Computed values

Chevrel-phase Mo3Te4 (10-11) grown on cubic HfN (100) by r2SCAN+rVV10 -> interfacial work of separation 1.58 J/m2, minimum distance across the interface d_min 2.76 Å, work function difference (Mo3Te4 minus HfN) 2.91 eV
orthorhombic ZrGeTe4 (010) grown on tetragonal SrMoO4 (001) by r2SCAN+rVV10 -> interfacial work of separation 0.221 J/m2, minimum distance across the interface d_min 3.18 Å, interfacial dipole -0.167 eV